Computed values

crystal & space group & system & functional & remark & formation energy [eV] \\
\hline
AlGeTe$_{3}$ & - & neutral vacancy on the Ge sublattice in a sheet, pure-element reservoirs, 40-atom supercell & r²SCAN & - & 2.36 \\
Ta$_{2}$NbV$_{2}$N$_{5}$ & No. 156 & neutral vanadium-on-Ta antisite defect (site 1 of 2), pure-element reservoirs, 40-atom supercell & PET-OMat-S (machine-learned potential) & - & -0.03 \\
TiCuAl & No. 107 & neutral vacancy on the Cu sublattice, pure-element reservoirs, 27-atom supercell & r²SCAN & - & 1.19 \\
Zr2Rh3Si & R-3m & neutral Rh-on-Si antisite, 24-atom cell, from the pure elements & r²SCAN & - & 1.75 \\
Ru2PtCuAl2 & Cmmm & neutral Al vacancy, 24-atom cell, from the pure elements & r²SCAN & - & 4.20 \\
Nb4AlB & P4/mcc & neutral B-on-Al antisite, 24-atom cell, from the pure elements & PBEsol & - & 0.31 \\
Mn$_{7}$Fe & No. 225 & neutral vacancy on the Mn sublattice (next to 2 Fe and 10 Mn), 32-atom supercell, Fe-rich conditions & PBEsol & doubtful: the cells may be in different spin or electronic states, so their differences needn't come from the stated change & 2.38 \\
La2Ni3AuAs4 & P-4m2 & neutral Ni-on-Au antisite, 40-atom cell, from the pure elements & rSCAN & doubtful: it includes the strain energy of another functional's geometry & -0.81 \\
Cr$_{2}$Ru & No. 227 & neutral vacancy on the Ru sublattice, 24-atom supercell, Cr-rich conditions & PET-OMat-S (machine-learned potential) & - & 3.90 \\
Sb4SSeTe4 & R3m & neutral Te vacancy defect (VTe) (site 3 of 4), 40-atom cell, chemical potentials of the pure elements & optB86b-vdW & doubtful: it includes the strain energy of another functional's geometry & 1.74 \\
Sn$_{2}$GeSi & No. 6 & neutral vacancy on the Sn sublattice (site 3 of 6), pure-element reservoirs, 24-atom supercell & PET-OMat-S (machine-learned potential) & - & 1.45 \\
TaNbN$_{2}$ & No. 150 & neutral vacancy on the N sublattice (next to 3 Nb and 2 Ta), pure-element reservoirs, 36-atom supercell & PBEsol & - & 3.49 \\